HISS run on C dangling bond (backed by three Si, a C adatom over a second-layer C) with added NH2 near the interface of SiO2 on the polar faces of 4H-SiC, 0.4 Å from interface 1 on the amorphous SiO2 side, Si-face (0001) 4H-SiC/SiO2 interface (remark: one site in one model; shallow levels aren't counted; a lower structure may be missing; the passivant also bonds to other atoms; the defect moves or rebonds away from this site; its depth differs with its charge) finished: trap charge state in equilibrium with EF at Ev of 4H-SiC = 2 e, stable charge state at the CBM of 4H-SiC = 0.00 e